Calculated properties

Calculations on Th2Cu2Sn [Cmmm, no. 65] with r2SCAN+rVV10 yield a shear modulus of 36 GPa and a Young's modulus of 95 GPa.
With r²SCAN, we obtain for Ca10(PO4)6S [P-3] a shear modulus of 47 GPa and a Young's modulus of 119 GPa.
Calculations on YCo2B2C [I4/mmm] with PBEsol yield a shear modulus of 74 GPa and a Young's modulus of 199 GPa.
Calculations on Ba3Ag2S4 [C2/m] with r2SCAN+rVV10 yield a shear modulus of 24 GPa and a Young's modulus of 63 GPa.